Compound & Symmetry & Method & Result \\
\hline
Ge1 La8 S3 Se4 & R3̄m, no. 166 & r2SCAN+rVV10 & average imaginary part of the interband relative permittivity (800–2500 nm) 11 \\
Ni3TeO8 & P2 & HSE06 hybrid DFT & calculated band gap Eg 0.41 eV \\
Ac1 Cs3 Se6 Sm2 & C2/m, no. 12 & r2SCAN+rVV10 & electron mass parallel to the b-axis 0.46 m_0; electron effective mass at 8° from the normal to the bc plane 0.48 m_0; electron effective mass at 8° from the c axis 0.61 m_0 \\
Ir3 Pd1 Y4 & P4/mmm, no. 123 & r2SCAN meta-GGA & d ln μ/d ln V of the magnetic moment μ 5.77; bulk modulus (K) 127 GPa \\
Ag1 Cl1 O2 Sr2 & R3̄m, no. 166 & HSE06 hybrid DFT & calculated direct gap Eg^dir 4.41 eV; calculated Eg (with SOC) 4.17 eV \\
Ag1 Al2 Au2 & P4/mbm, no. 127 & r2SCAN meta-GGA & DOS at the Fermi level (SOC included) 0.28 per eV per atom \\
MnGa2Al6 & P-62m & r2SCAN meta-GGA & average Bader volume of Mn 19.7 Å³; average Bader volume of Ga 23.1 Å³; average Bader volume of Al 12.4 Å³ \\
Sb1 Sn4 Te3 & I4/mmm, no. 139 & r2SCAN+rVV10 & elastic constant C11 117 GPa; elastic constant C12 26.8 GPa; elastic constant C13 11.9 GPa; elastic constant C33 109 GPa; elastic constant C44 14.7 GPa; elastic constant C66 14.3 GPa \\
Nb1 Ta1 & Pm3̄m, no. 221 & r2SCAN meta-GGA & real part of the dielectric function at 633 nm -3.0; imaginary dielectric function ε2(633 nm) 10 \\
Ag1 Cs2 I1 & Cmcm, no. 63 & r2SCAN+rVV10 & lightness (L*) 56; CIELAB a* (+ red, − green) 4; CIELAB b* 13; chroma C* 13 \\
Zr3TiFe8 & R3m & r2SCAN meta-GGA & d ln μ/d ln V of the magnetic moment μ 1.09; bulk modulus (K) 139 GPa \\
Zr2VPt9 & P4/mmm & r2SCAN meta-GGA & magnitude of ms(V) with SOC 1.74 μB; total spin magnetization with SOC 1.64 μB per formula unit \\
C2 In1 P1 Zr4 & P6̄m2, no. 187 & r2SCAN meta-GGA & lightness (L*) 73; CIELAB a* (+ red, − green) 1; CIELAB b* 3; chroma C* 3 \\
Bi1 Ca1 O6 Sc2 & R3, no. 146 & HSE06 hybrid DFT & magnitude of the largest O magnetic moment within atomic spheres 0.20 μB; magnitude of the largest Bi magnetic moment within atomic spheres 0.12 μB \\
Ag2 Au3 Zn2 & Immm, no. 71 & r2SCAN meta-GGA & 4d orbital population per Ag atom (occupied states) 9.9; occupied Ag 4d band center relative to the Fermi level -4.93 eV; 5d orbital population per Au atom (occupied states) 9.8; occupied Au 5d band center relative to the Fermi level -4.73 eV; 3d orbital population per Zn atom (occupied states) 10; occupied Zn 3d band center relative to the Fermi level -7.80 eV \\
LaTiTeO6 & P-31c & HSE06 hybrid DFT & calculated band gap Eg 0.59 eV \\
La1 N2 Np1 Te1 & Cmcm, no. 63 & r2SCAN meta-GGA & valence-band effective DOS at 300 K 1.3e+20 cm^-3; VB1–VB2 splitting in the spin channel of the VBM 0.02 eV; energy distance to the opposite-spin VBM 0.19 eV \\
Ga9 Ru5 Sm2 & I4/mmm, no. 139 & r2SCAN meta-GGA & spectral position of the reflectivity minimum 400 nm; reflectance at the dip minimum 40 % \\
Pd2Ag3Au4 & C2/m & r2SCAN meta-GGA & distance between the nearest palladium and gold atoms 2.81 Å; distance between the nearest palladium and silver atoms 2.83 Å; nearest-neighbour spacing d(Ag–Ag) 2.84 Å \\
Pt2 Sc1 Sr1 Zr1 & I4̄m2, no. 119 & r2SCAN meta-GGA & elastic constant C11 128 GPa; elastic constant C12 89.3 GPa; elastic constant C13 76.0 GPa; elastic constant C33 122 GPa; elastic constant C44 28.0 GPa; elastic constant C66 41.8 GPa \\
Ba8CaMg2 & Immm & r2SCAN meta-GGA & 5p orbital population per Ba atom (occupied states) 6.0; occupied Ba 5p band center relative to the Fermi level -14.65 eV \\
La4Ir2Ag & R-3m & r2SCAN+rVV10 & elastic constant C11 77.5 GPa; elastic constant C12 30.6 GPa; elastic constant C13 23.7 GPa; elastic constant C33 32.7 GPa; elastic constant C44 13.0 GPa; elastic constant C14 6.9 GPa \\
Ag1 Cl8 Na2 Os1 & P2/m, no. 10 & r2SCAN+rVV10 shifted to the HSE06 gap & long-wavelength index of refraction 3.62; electronic part of the relative permittivity (εel) 13.1; RI at 589 nm 1.95; birefringence Δn at long wavelengths 2.847; birefringence at a wavelength of 589 nm 0.820; direct absorption onset at α = 1 μm⁻¹ 0.44 eV \\
Al1 Au1 Sc2 & P4/mmm, no. 123 & r2SCAN meta-GGA & average partial charge on scandium by Bader partitioning 1.49 e; average partial charge on gold by Bader partitioning -2.10 e; average partial charge on aluminum by Bader partitioning -0.87 e \\